Computed values

CaGaAlSe₄ (space group P4/nbm)
functional: r2SCAN
G-modulus: 21 GPa
E-modulus: 53 GPa

(112̄) Er₂RhGa₃ surface (space group Cm)
functional: r2SCAN+rVV10
surface energy γ: 1.48 J/m2

AgAu(CN)4 (space group P2/c)
functional: r2SCAN
heat of formation: 0.56 eV/atom

SrRu2B2 (space group I4/mmm)
functional: r2SCAN
net spin moment: 0.00 μB/atom